Computed values

crystal, space group, system, method, remark, result
MgRhPdGa, No. 216, "neutral Mg vacancy, 32-atom simulation cell, with respect to the elemental phases", mBEEF, doubtful: it includes the strain energy of another functional's geometry, E_f 1.86 eV
Pt3Ge2Si2, No. 12, "(001) slab, 14.9-Å-thick slab", r²SCAN+SOC, -, calculated band gap Eg 0.00 eV
CaTi2O4, Cmcm, "Ba substituting for Ca, 25% Ba", DFT-r2SCAN, -, average DOS within approximately ±0.4 eV of the Fermi level 0.415 states/eV per atom
Y2MnSnO6, R3, "neutral O vacancy (site 2 of 2), 40-atom cell", optB88-vdW, -, total spin magnetic moment of the cell 20 μB; largest on-site spin moment 4.492 μB
RbNaZnS2, No. 15, "neutral Rb vacancy, supercell of 30 atoms", DFT-r2SCAN, -, average outward movement of the atoms coordinating the defect site 0.003 Å; largest displacement of a host atom 0.450 Å
Cr4InGeC2, P-6m2, "neutral In interstitial, 32-atom cell", DFT-r2SCAN, doubtful: the result may have an error that comes from the set-up or the analysis, largest displacement of a host atom 3.923 Å
LaNiBi, No. 216, "(110) slab, 11.7-Å-thick slab", DFT-r2SCAN, -, conduction band minimum below the vacuum level 3.22 eV
Ru3CoRh2Al6, No. 65, "neutral Al vacancy (14-fold site), supercell of 36 atoms", DFT-PBEsol, -, average DOS within approximately ±0.4 eV of the Fermi level 0.629 states/eV per atom
Sr4Mg3Ag, No. 123, "(110) slab, 14.3-Å-thick slab", DFT (LDA), doubtful: it includes the strain energy of another functional's geometry, surface formation energy 0.70 J m⁻²
Au6Ag2Zn3, No. 12, "(100) slab, 4.6-Å-thick slab", DFT-r2SCAN, -, average DOS within approximately ±0.2 eV of the Fermi level 0.256 states/eV per atom
Zr6PdTe2, No. 189, "(10-10) slab, 6.7-Å-thick slab", r²SCAN+SOC, -, average DOS within approximately ±0.2 eV of the Fermi level 1.531 states/eV per atom
Mn6CN2, No. 162, "substitutional Cl on the N site, 1 in every 6 substituted", PBEsol+DMFT, -, maximum PM-phase persistent d-shell moment 3.044 μB; largest equal-time local magnetic moment of any d shell 3.340 μB
In2SnO5, Cmcm, "Pb substituting for In, 1 in 8", DFT-r2SCAN, -, ΔE_sub 2.63 eV
Sr2Au5Al5, No. 47, "substitutional Ga on the Al site (next to 3 Al and 5 Au), 1 in every 10 substituted", DFT-r2SCAN, -, ΔE_sub 0.23 eV
Li4Ca3Si2N6, No. 12, "neutral Li vacancy, 30-atom simulation cell, with respect to the elemental phases", MACE-MPA-0 (machine-learned potential), -, E_f 1.31 eV
CrIrNi, -, "(010)-oriented film, film thickness ~8 Å, plane indexed on the ordered lattice, W replacing the outermost Cr atoms", DFT-r2SCAN, -, electron work function 5.29 eV
La2Rh3GaSi4, No. 115, -, HSE12s, -, average DOS within approximately ±0.4 eV of the Fermi level 0.435 states/eV per atom
InBiO2, -, "(10-10)-oriented film, film thickness ~9 Å, plane indexed on the ordered lattice, As replacing the outermost Bi atoms", HISS+SOC, -, calculated band gap Eg 0.00 eV
Mg3Sc9O2, P-3m1, "Ca substituting for Mg (site 2 of 2), 1 in 6", DFT-r2SCAN, -, average DOS within approximately ±0.4 eV of the Fermi level 0.996 states/eV per atom
WMoGe4, P4/mmm, "(110) surface, 11.7 Å film", DFT-r2SCAN, -, mean distance to the closest neighbouring atom 2.587 Å; slab thickness d between the centres of the outermost atoms 9.597 Å; closest atom–atom distance 2.544 Å
ordered Mg0.5Hg0.5SiP2, No. 82, "substitutional Cd on the Hg site, 1 in every 5 substituted", DFT-r2SCAN, -, calculated largest spacing between adjacent energy levels near the Fermi level 1.795 eV; calculated energy separation between the highest filled and lowest empty states 1.795 eV
Nb2Pt, No. 140, -, MACE-MPA-0 (machine-learned potential), -, shear modulus (VRH average) 62.23 GPa; Young's modulus (Voigt–Reuss–Hill average) 170.3 GPa; elastic stiffness constant C11 312.9 GPa; elastic stiffness constant C12 220.8 GPa; elastic stiffness constant C13 134.8 GPa; elastic stiffness constant C33 341.3 GPa
ordered MoS1.25Se0.5Te0.25, No. 6, "2D slab, 2 ML", rVV10, -, calculated band gap Eg 0.81 eV
ZrNbV4, No. 216, -, vdW-DF-C09, -, average DOS within approximately ±0.4 eV of the Fermi level 1.572 states/eV per atom
Ba7In3O2, No. 10, -, DFT-PBEsol, -, average DOS within approximately ±0.4 eV of the Fermi level 0.616 states/eV per atom
TiS, No. 187, "substitutional Al on the Ti site, 1 in every 18 substituted", rev-vdW-DF2, -, average DOS within approximately ±0.4 eV of the Fermi level 0.400 states/eV per atom
Ga5N2PAs2, No. 160, "substitutional S on the As site (site 2 of 2), 1 in every 8 substituted", DFT-PBEsol, -, calculated energy separation between the highest filled and lowest empty states 0.000 eV
NiPSe3, No. 12, -, r²SCAN+rVV10, not the ground state, formation energy -0.27 eV atom⁻¹
Sr2Pd2In3, No. 12, "(001) slab, 20.9-Å-thick slab", HSEsol, doubtful: it includes the strain energy of another functional's geometry, surface formation energy 0.96 J m⁻²
MgYGe, No. 139, "(001) slab, 15.1-Å-thick slab", DFT-PBEsol, -, average DOS within approximately ±0.2 eV of the Fermi level 0.295 states/eV per atom
NbNi2, No. 139, -, MACE-MPA-0 (machine-learned potential), -, shear modulus (VRH average) 73.87 GPa; Young's modulus (Voigt–Reuss–Hill average) 195.8 GPa; elastic stiffness constant C11 216.6 GPa; elastic stiffness constant C12 184.8 GPa; elastic stiffness constant C13 125.0 GPa; elastic stiffness constant C33 397.3 GPa
Sc5Co2As, No. 69, "neutral Sc vacancy (9-fold site), supercell of 32 atoms", DFT-PBEsol, -, average DOS within approximately ±0.4 eV of the Fermi level 0.956 states/eV per atom